DFT results

Compound; Symmetry; Method; Solar-weighted absorptance of a planar surface [%]; Plasmonic quality factor −ε_1/ε_2 at 1064 nm; Reflectance R at λ = 1064 nm [%]; Visible light transmittance of a film 10 nm thick [%]; Polarization contrast in reflectance at 1064 nm [points]; Median-to-maximum ratio of the plasma frequencies along the three principal axes
ThHSe; P4/nmm; r2SCAN+rVV10; 59; 0.87; 62; 73; 20; 1